Q: What does DFT-r2SCAN give for GaAgSc (P-6m2, No. 187) (+0.75% uniaxial deformation along [1-100])?
A: The lowest q = 0 optical phonon frequency ν_opt (minus sign if imaginary) is 95.41 cm^-1.

Q: What does SevenNet-l3i5 (machine-learned potential) give for VCrIr3Mn3 (P-6m2) (-2% uniaxial strain along [11-20])?
A: The lowest q = 0 optical phonon frequency ν_opt (minus sign if imaginary) is -26.42 cm^-1.

Q: What does DFT-r2SCAN give for Al3B2As5 (I-4m2, No. 119)?
A: The lowest q = 0 optical phonon frequency ν_opt (minus sign if imaginary) is 75.90 cm^-1, the direction-averaged lattice contribution to the thermal conductivity at 300 K is 41.27 W/(m·K), the lattice thermal conductivity perpendicular to the c axis at 300 K is 48.27 W/(m·K) and the direction-averaged lattice contribution to the thermal conductivity at 300 K with every element isotopically pure is 42.09 W/(m·K).

Q: What does MACE-MPA-0 (machine-learned potential) give for Ba4O3 (P-43m, No. 215)?
A: The lowest q = 0 optical phonon frequency ν_opt (minus sign if imaginary) is 68.51 cm^-1.